RPBE//rev-vdW-DF2 predicts that CHC(a) → C2(a) + H(a) on the Rh(211) facet (remark: not checked against measurements) has a reaction energy (each species adsorbed separately) of 0.48 eV.
transition-state theory on rev-vdW-DF2//r²SCAN+rVV10 predicts that the reaction Mo(NtBu)2(NMe2)2 → Mo(NtBu)(NMe2)2* + NtBu* (Mo(NtBu)2(NMe2)2 = bis(tert-butylimido)bis(dimethylamido)molybdenum) at a full inhibitor layer of (dimethylamino)trimethylsilane (bound by SiMe3(NMe2) → SiC5H14N* + ½ H2; 2.0 per nm²), less one molecule per cell, on bare Mo(110) (1.54 nm² cell, gas at 10 Pa) (remark: not checked against measurements; the inhibitors move aside, over an unknown barrier; with estimated vibrations) has a Arrhenius activation energy of the reaction from the adsorbed state (250 °C) of 0.62 eV, a log10 of the rate constant of the reaction from the adsorbed state in s⁻¹ (250 °C) of 7.1, a log10 of the reverse rate constant in s⁻¹ (250 °C) of 6.4 and a log10 of the forward rate per site in s⁻¹, ignoring the reverse reaction (250 °C) of 4.1.
DFT (r2SCAN) gives an O atom (neighbours Ga at 1.79 Å (which has 4 O), Ga at 1.79 Å (4 O); 2.96 Å from the defect) at an O vacancy holding one H (charge +1; as H on metal; the missing O was bonded to 1 Ga and 2 Zn; nearest metals Zn at 1.9 Å, Zn at 2.1 Å, Ga at 2.1 Å, Zn at 2.8 Å and In at 3.3 Å) in a-InGaZnO$_{4}$ (remark: such values missed their lab check; a learned potential made the glass; includes a lasting rearrangement of the glass; the sign means little, as η is near 1) a quadrupole coupling C_Q of ¹⁷O of -4.33 MHz and a field-gradient asymmetry η of 0.96.
ωB97M-V/SMD//B3LYP-D4 gives the fourth transition state in the aqueous oxidation of the Ge-Si bond of Ge(OH)3-SiH3 (a cluster model of SiGe) by HO2⁻ (3 further explicit waters, etchant at 1 mol/L, multistep oxidation; at this point: Si-O breaks and H transfer) an intrinsic atomic orbital charge on the central Ge of 0.82 e and an intrinsic atomic orbital charge on the leaving Si of 1.03 e.
ωB97M-V//ωB97X-D3(BJ) predicts that gaseous c-C4H8 (name: cyclobutane) has a change in the cation's energy on relaxing from the neutral's geometry of -1.13 eV.
B2GP-PLYP-D3(BJ)//ωB97X-D3(BJ) gives the reaction Hf(SiH$_{3}$)Cl$_{3}$(g) + e⁻ → Hf(SiH$_{3}$)Cl$_{2}$⁺(g) + Cl⁻(g) + e⁻ (remark: not checked against measurements) a thermochemical threshold energy at 0 K of 9.22 eV.
transition-state theory on r²SCAN+rVV10 (no better than guessing on published processes) gives the initial uptake of HfCl4 after the inhibitor 1-hexyne (100 Pa; a layer with a one-molecule gap in each cell wherever it stays) on bare W(110) versus amorphous SiO2 with 4.1 OH per nm² (precursor at 10 Pa) (remark: this method missed its lab check on sticking probabilities; first steps on ideal surfaces, not a film's selectivity; one patch of a glass that a learned potential made; the slab has a lower form; this approach missed its lab check on selectivity; uptake on W(110) is rough) a log10 of the uptake rate on W(110) over that on SiO2 (150 °C) of -15.4.
transition-state theory on r²SCAN+rVV10 gives the reaction CHO2* → CHO* + O* at a full inhibitor layer of HCOOH (bound by HCOOH → CHO2* + ½ H2; 7.6 per nm²) on bare (0001) face of ruthenium (lateral cell area: 1.57 nm²) (remark: this method missed its lab check on layers' densities and losses; a higher saddle may lie on the way; the product can fall back, so it assumes a further step that takes 1 s; the products may lie far above their lowest places; with estimated vibrations) a log10 of the net rate per site in s⁻¹, ignoring competing reactions (150 °C) of -23.9, a log10 of the net rate per site in s⁻¹, ignoring competing reactions (250 °C) of -19.4, a log10 of the net rate per site in s⁻¹, ignoring competing reactions (350 °C) of -16.3 and a log10 of the net rate per site in s⁻¹, ignoring competing reactions (450 °C) of -14.1.
PBE0-D3(BJ) gives gaseous Ru(EtCp)2 a dipole moment of 0.52 D, a HOMO energy of -5.86 eV, a calculated HOMO-LUMO gap of 5.69 eV, a zero-point energy of 742.2 kJ/mol, a standard entropy at 298 K of 488 J/(mol K) and a harmonic wavenumber of the strongest infrared band of 3128 cm-1.
r²SCAN ΔSCF on r²SCAN+rVV10 geometries gives a surface Ir atom (bonded to H and 9 Ir; 1.2 Å below the adsorbate-free surface's top heavy atom) beside intact adsorbed SiH(NMe2)3 on Ir(111), with a quarter layer of O in fcc hollows (2×2) (coverage 0.98 per nm²) (remark: its lab check passed, but had no case like this; at best metastable, as a reacted form is lower) a core-level Ir 4f7/2 binding energy (from the Fermi level, calibrated to one measured line) of 60.40 eV, a core-level Ir 4f7/2 binding-energy shift (relative to the substrate's own line) of -0.41 eV, an initial-state part of the Ir 4f7/2 shift (relative to the substrate's own line) of -0.54 eV and a final-state (screening) part of the Ir 4f7/2 shift (relative to the substrate's own line) of 0.13 eV.
r²SCAN+rVV10//rev-vdW-DF2 gives the formation of MoO(NH$_{3}$)* and H* from Mo(NH$_{3}$)(OH)* on the Mo/N-terminated β-Mo$_{2}$N(001) slab (remark: the same calculation in rev-vdW-DF2 missed its lab check) an activation barrier from the adsorbed reactant of 0.95 eV.
r²SCAN+rVV10 predicts that a shorted capacitor of wurtzite AlN (0001) between Rh(001) electrodes (8 cation planes thick, fcc Rh strained to fit the film, abrupt single-domain model) (remark: not checked against measurements) has an out-of-plane electric field in the film (negative if it opposes the polarization) of -0.3 MV/cm.
CCSD(T)//ωB97X-D3(BJ) gives the gas-phase DI channel e⁻ + GeF$_{2}$(NH$_{2}$)$_{2}$ → 2e⁻ + GeF(NH$_{2}$)$_{2}$⁺ + F (remark: not checked against measurements) a thermochemical threshold energy at 0 K of 12.74 eV.
transition-state theory on RPBE with r²SCAN+rVV10's prefactor gives a single Mo adatom on Cu(111) with Au in a quarter of its top layer (remark: not checked against measurements; the saddle is unconfirmed; the added element's arrangement is assumed) a rate per path of hopping in the easiest direction (25 °C) of 3.1e+09 s⁻¹, a rate per path of hopping in the easiest direction (100 °C) of 1.1e+10 s⁻¹ and a rate per path of hopping in the easiest direction (250 °C) of 4.7e+10 s⁻¹.
CCSD(T)//ωB97X-D3(BJ) gives the gas-phase EI fragmentation pathway BCl$_{3}$(AsH$_{3}$) + e⁻ → [BCl$_{3}$]⁺ + AsH$_{3}$ + 2e⁻ (remark: not checked against measurements) a thermochemical threshold energy at 0 K of 11.47 eV.
HSE06 ΔSCF gives a Si atom (bonded to 4 O at 1.57 to 1.74 Å; 2.3 Å from the defect's centre; 2.3 Å into the amorphous SiO2 from the interface) at interstitial H (charge +1; 1.2 Å into the amorphous SiO2 from the interface) in a stack of SiO$_{2}$ on (110) silicon (remark: atoms' shifts narrowly missed their lab check; one small model of the interface; the frozen core made Si's shifts 12% too large in test molecules) a core-level Si 2p binding-energy shift (relative to the same atom without the defect) of 1.42 eV.
hybrid DFT (HSE06) gives near-interface oxygen vacancy in a-HfO$_{2}$/a-Al$_{2}$O$_{3}$ (a-Al$_{2}$O$_{3}$ side, 1.0 Å from interface 2, local coordination 2 Al + 1 Hf) (remark: one site in one model) a net spin moment (charge state 0) of 0.00 μB and a shortest distance across the vacancy, Al-Al (charge state 0) of 2.52 Å.
ωB97M-V//r²SCAN+rVV10 gives the reaction La* + 3 F* + NH3(g) → La vacancy + LaF3(NH3)(g) at a top La atom (originally bonded to 9 F) on LaF3(0001) (1.33 nm² cell) (remark: not checked against measurements) an overall reaction energy per atom removed of 5.53 eV.
LAK ΔSCF on r²SCAN geometries gives a Zn atom (neighbours O at 1.93, 1.95, 1.97 and 2.16 Å; nearest metal Zn at 2.98 Å; 2.23 Å from the defect) at interstitial H (charge +1; as a hydroxyl; nearest metals Zn at 2.2 Å, Zn at 2.3 Å, In at 2.7 Å, In at 2.8 Å and Zn at 2.9 Å) in amorphous In-Zn mixed oxide with a molar In-to-Zn ratio of 1:3 (remark: not checked against measurements; a learned potential made the glass; without the cell's charged background, about 0.2 eV higher per unit of positive charge) a core-level Zn 2p binding-energy shift (relative to its element's mean in the defect-free film) of 0.14 eV.
LAK on r²SCAN geometries gives an In atom (neighbours O at 2.08, 2.09, 2.17, 2.17, 2.25 and 2.33 Å; nearest metal Ga at 3.38 Å; 4.96 Å from the defect) at an O vacancy (charge +1; the missing O was bonded to 2 In and 1 Ga; nearest metals Ga at 1.8 Å, In at 2.1 Å, In at 2.7 Å, In at 2.9 Å and In at 3.7 Å) in amorphous In-Ga oxide (In:Ga = 3:1) (remark: not checked against measurements; a learned potential made the glass; the isotropic part lacks core polarization; this form is never the stable one in HSE06) an isotropic ¹¹⁵In hyperfine coupling of 62.5 MHz, a principal ¹¹⁵In hyperfine value (smallest in size) of 59.2 MHz, a principal ¹¹⁵In hyperfine value (middle in size) of 60.2 MHz and a principal ¹¹⁵In hyperfine value (largest in size) of 68.1 MHz.
ωB97M-V//ωB97X-D3(BJ) predicts that the gas-phase ion-pair formation e⁻ + AlCl2(OPh) → AlCl(OPh)⁺ + Cl⁻ + e⁻ (remark: not checked against measurements) has a thermochemical threshold energy at 0 K of 8.83 eV.
ωB97X-D3(BJ) predicts that the gas-phase abstraction reaction of NbF$_{5}$ with CH$_{3}$ to give NbF$_{4}$ and CH$_{3}$F has an activation entropy at 298 K and 1 bar (from separated reactants, doublet path) of -121.2 J/(mol K) and a zero-point contribution to the activation enthalpy (from separated reactants, doublet path) of 11.2 kJ/mol.
B2GP-PLYP-D3(BJ)//ωB97X-D3(BJ) predicts that the gas-phase dissociative electron attachment e⁻ + SiMe3(acac) → SiMe2(acac)⁻ (rearranged) + CH3 (acac: acetylacetonato) (remark: not checked against measurements) has a thermochemical threshold energy at 0 K of 1.85 eV.
RPBE//rev-vdW-DF2 gives Ni(iPr-dad) adsorbed on Ni(111) (iPr-dad: 1,4-diisopropyl-1,4-diazabutadiene) (remark: the same calculation in rev-vdW-DF2 missed its lab check) a formation energy (against Ni(s), CH4(g), NH3(g) and H2(g)) of 10.04 eV.
harmonic transition-state theory on RPBE//rev-vdW-DF2 predicts that the surface step NbI$_{5}$* + H* ⟶ NbI$_{4}$* + HI* on NbSi$_{2}$(10$\bar{1}$2) terminated by Si (remark: further bonds break past the saddle) has a log10 of the forward rate constant in s⁻¹ (200 °C, per site at unit coverages) of -2.0, a log10 of the forward rate constant in s⁻¹ (300 °C, per site at unit coverages) of 0.7 and a log10 of the forward rate constant in s⁻¹ (400 °C, per site at unit coverages) of 2.6.
DD-PBE0 + transition-state theory with r²SCAN prefactors gives O vacancy in amorphous In–Ga–Zn–O with a cation ratio In:Ga:Zn of 1:1:2 (independent structural model 3 with 162 atoms) (remark: a learned potential made the glass; not checked against measurements) a log10 of the defect's diffusivity in cm²/s (charge +2, at 100 °C) of -21.3, a log10 of the defect's diffusivity in cm²/s (charge +2, at 200 °C) of -16.7, a log10 of the defect's diffusivity in cm²/s (charge +2, at 300 °C) of -13.7 and a log10 of the defect's diffusivity in cm²/s (charge +2, at 400 °C) of -11.7.
one-shot HSE06 on r²SCAN+rVV10 orbitals and geometries gives a free-standing (110) film of 8 cation layers cut from monoclinic (P21/c) HfO2 (with 3 HCl taken up on each face per 38 Å² cell) (remark: not checked against measurements) a surface energy (mean of both faces, relative to the crystal and free HCl at 0 K) of -0.10 J/m², an energy relative to the bulk monoclinic (P21/c) phase and free HCl at 0 K of -29.6 meV per cation and an energy change from the bare film (per HCl taken up, negative if favorable) of -1.273 eV.
HSE06 on r²SCAN geometries predicts that a Zn atom (bonded to 5 O at 1.99 to 2.14 Å) in amorphous In-Ga-Zn oxide (In:Ga:Zn = 5:1:3) (defect-free, quenched sample 3) (remark: such values missed their lab check; a learned potential made the glass) has a quadrupole coupling C_Q of ⁶⁷Zn of 16.8 MHz.
ωB97M-V//ωB97X-D3(BJ) predicts that the gas-phase dissociation CuH(acac)⁺ (rearranged) → CuH⁺ + acac (acac: acetylacetonato) (remark: not checked against measurements) has a dissociation energy at 0 K of 5.59 eV.
DFT-PBEsol predicts that the Σ = 17 [1$\bar{1}$0](223) symmetrical tilt boundary in diamond cubic silicon (remark: from thin grains and few k-points, so it can be tenths of an eV off; a lower structure may exist; may depend on the cell's size) has a calculated band gap of 0.68 eV.
DFT (LDA) predicts that wurtzite-type Al$_{0.75}$Sc$_{0.25}$N containing Hf at 6.25% of cation sites and charge-balancing cation vacancies at 2.08% of cation sites (film orientation (0001), +1% biaxial strain, single quasi-random Al$_{32}$Sc$_{12}$Hf$_{3}$N$_{48}$ supercell, mono-domain) (remark: not checked against measurements) has a piezoelectric constant e33 of 3.43 C/m², a piezoelectric constant e31 of -0.76 C/m², a piezoelectric constant e15 of -0.17 C/m² and a piezoelectric constant e31,f of a clamped film of -3.45 C/m².
PBE0-D3(BJ) gives gaseous ScCl3(PMe3) a dipole moment of 5.98 D, a HOMO energy of -8.20 eV, a calculated HOMO-LUMO gap of 6.61 eV, a zero-point energy of 310.1 kJ/mol, a standard entropy at 298 K of 489 J/(mol K) and a harmonic wavenumber of the strongest infrared band of 446 cm-1.